Simulation summary

HSE06 gives the (11-20) facet of Cu1 Ga1 S1 Te1 (space group R3m) (7.9 Å thick layer) a calculated direct band gap of 2.002 eV.

RPBE predicts that the neutral point defect Ta<sub>Nb</sub> in Nb1 O5 Ta1 (space group Pmc2<sub>1</sub>) (relative to the pure elements, supercell of 28 atoms) (remark: doubtful: it includes the strain energy of another functional's geometry) has a ΔE<sub>f</sub> of -0.42 eV.

WC gives Ba2TeS (space group P4/mmm) (remark: doubtful: it includes the strain energy of another functional's geometry) a formation energy referenced to the Fm-3m phases of BaS and BaTe of 89.89 meV/atom.

r²SCAN gives Hf1 Te4 V1 (space group P2/m) a magnetic moment per atom of 0.25 Bohr magnetons per atom.